Task: estimate the r2SCAN+rVV10 result for a MoS2/WS2/MoS2 trilayer with AbA BaB AbA stacking (stacking listed bottom to top, anions in uppercase, layers strained to a common in-plane lattice constant) (remark: not checked against measurements).
Answer: contribution of layer 2 from the bottom to the conduction band minimum 0.00 % and contribution of layer 3 from the bottom to the conduction band minimum 50 %

Q: What does r2SCAN+rVV10 give for a WSe2-on-WSe2-on-MoSe2 trilayer whose bottom, middle and top layers occupy AbA, CaC and AcA sites (stacking listed bottom to top, anions in uppercase, layers strained to a common in-plane lattice constant) (remark: not checked against measurements)?
A: The contribution of layer 2 from the bottom to the conduction band minimum is 0.00 % and the contribution of layer 3 from the bottom to the conduction band minimum is 0.00 %.

Task: estimate the rev-vdW-DF2 with spin-orbit coupling result for a 3-layer stack of BN in Ab Bc Ca stacking (sites labeled bottom to top, uppercase for anions and lowercase for cations) (remark: not checked against measurements).
Answer: contribution of layer 2 from the bottom to the conduction band minimum 42 % and contribution of layer 3 from the bottom to the conduction band minimum 44 %

Task: estimate the r2SCAN+rVV10 result for a 3-layer stack of GaSe in AbbA CaaC AbbA stacking (sites labeled bottom to top, uppercase for anions and lowercase for cations) (remark: not checked against measurements).
Answer: contribution of layer 2 from the bottom to the conduction band minimum 42 % and contribution of layer 3 from the bottom to the conduction band minimum 29 %

Task: estimate the r2SCAN+rVV10 result for a 3-layer stack of GaS in AbbA BccB CbbC stacking (sites lettered from the bottom, anions in capitals) (remark: not checked against measurements).
Answer: contribution of layer 2 from the bottom to the conduction band minimum 55 % and contribution of layer 3 from the bottom to the conduction band minimum 29 %

Task: estimate the HSE06 on r2SCAN+rVV10 geometries result for few-layer InSe (3 layers, stacking order AbbA-BccB-CaaC) (sites labeled bottom to top, uppercase for anions and lowercase for cations) (remark: not checked against measurements).
Answer: contribution of layer 2 from the bottom to the conduction band minimum 41 % and contribution of layer 3 from the bottom to the conduction band minimum 31 %

Task: estimate the rev-vdW-DF2 with spin-orbit coupling result for a 3-layer MoS2 slab with the stacking sequence AbA-BaB-AbA (sites labeled bottom to top, uppercase for anions and lowercase for cations) (remark: not checked against measurements).
Answer: contribution of layer 2 from the bottom to the conduction band minimum 55 % and contribution of layer 3 from the bottom to the conduction band minimum 23 %

Task: estimate the rev-vdW-DF2 with spin-orbit coupling result for a stack of α-In2Se3-type In2S3 (fourfold side down), α-In2Se3-type In2S3 (fourfold side up) and α-In2Se3-type In2S3 (fourfold side up) (bottom to top) in AbBcA BaCcB CbAaC stacking (sites lettered from the bottom, anions in capitals) (remark: not checked against measurements; rough, as the gap is nearly or fully closed).
Answer: contribution of layer 2 from the bottom to the conduction band minimum 9 % and contribution of layer 3 from the bottom to the conduction band minimum 89 %